Computed values

LiDyS2 (space group P6_3mc, #186); r²SCAN+rVV10; formation energy from the elements -2.12 eV/atom
Na4SI2 (space group I4/mmm, #139); HSEsol; formation energy from the elements -1.19 eV/atom
NaRhH4 (space group Cmcm, #63); DFT-r2SCAN; formation energy from the elements -0.24 eV/atom
lead(IV) oxide (space group P-3m1, #164); r²SCAN+rVV10; formation energy from the elements -0.87 eV/atom [measured: PbO2 (tetragonal, P42/mnm): formation enthalpy -277 kJ/mol]
Y7FeGe (space group Immm); DFT-PBE; formation energy from the elements -0.18 eV/atom
MnRh2TeSe3 (space group Imm2, #44); r²SCAN+rVV10; formation energy from the elements -0.57 eV/atom
Li2ZnBe2Se4 (space group P-4m2, #115); r²SCANh; formation energy from the elements -1.01 eV/atom
Y2Mg6S9 (space group C2/m, #12); DFT-HSE06; formation energy from the elements -1.77 eV/atom
tetragonal CsAgCl2; r²SCAN+rVV10; formation energy from the elements -1.51 eV/atom
Y3O3BrCl2 (space group Pmmn); DFT-r2SCAN; formation energy from the elements -3.35 eV/atom
KNbAs2 (space group I-42d); DFT-PBE; formation energy from the elements -0.21 eV/atom
RbBa2Cr2F11 (space group I4/mmm, #139); r²SCAN+U; formation energy from the elements -3.55 eV/atom